Simulation summary

Within DFT-LDA, BiCu3S4 (P-43m, no. 215) is found to have an electronic density of states near the Fermi level (within about 0.4 eV) of 0.609 states/eV per atom.
A neutral K interstitial in F6HgKLi (P312, no. 149) (27-atom cell) was studied in MS-PBEl (remark: doubtful: the average over energy may be far from the value at the Fermi level itself, and can even change the other way), where its electronic density of states near the Fermi level (within about 0.4 eV) equals 0.574 states/eV per atom.
Within AM05, Pd substituting for Ni in Ti2Ni (Fd-3m) (1 in 8) is found to have an electronic density of states near the Fermi level (within about 0.4 eV) of 1.444 states/eV per atom.
Within r²SCAN+SOC, Ag incorporated on the Mg sublattice (10-fold site) in Al3BaMg9 (C2/m, no. 12) (1 in 36) (remark: doubtful) is found to have an electronic density of states near the Fermi level (within about 0.4 eV) of 0.386 states/eV per atom.
A neutral Cu-site vacancy in AgCu2Zn3 (P4/mmm, no. 123) (24-atom cell) was studied in GGA-PBEsol, where its electronic density of states near the Fermi level (within about 0.4 eV) equals 0.261 states/eV per atom.
CoSn2 (I4/mcm) was studied in DFT-LDA, where its electronic density of states near the Fermi level (within about 0.4 eV) equals 0.527 states/eV per atom.
F incorporated on the C sublattice in NaCl-type hafnium monocarbide (12.5% F) was studied in r²SCAN+rVV10, where its electronic density of states near the Fermi level (within about 0.4 eV) equals 0.215 states/eV per atom.
Within DFT-LDA, a neutral Ti-on-Nb antisite in Ti2NbCo3 (Imma) (24-atom cell) is found to have an electronic density of states near the Fermi level (within about 0.4 eV) of 0.912 states/eV per atom.
O incorporated on the N sublattice in CGeHf3N (P-3m1, no. 164) (12.5% O) was studied in optPBE-vdW, where its electronic density of states near the Fermi level (within about 0.4 eV) equals 0.330 states/eV per atom.
Within HSE12s, Nb substituting for Ru in B2 TiRu (Pm-3m) (1 in 16) is found to have an electronic density of states near the Fermi level (within about 0.4 eV) of 0.327 states/eV per atom.
Within HISS, La2Pd2In (P4/mbm) is found to have an electronic density of states near the Fermi level (within about 0.4 eV) of 0.501 states/eV per atom.
Si incorporated on the Ga sublattice in Al2GaPt4Y (R-3m, no. 166) (1 in 4) was studied in HSE, where its electronic density of states near the Fermi level (within about 0.4 eV) equals 0.194 states/eV per atom.